DFT results

* MgCdBe$_2$S$_4$ (space group Pc): hybrid DFT (HSE06) theoretical least direct gap 4.21 eV
* Ge$_3$Mo$_2$O$_9$ (space group P$\bar{1}$): r²SCAN+U theoretical least direct gap 2.23 eV, theoretical band gap with spin-orbit coupling 2.06 eV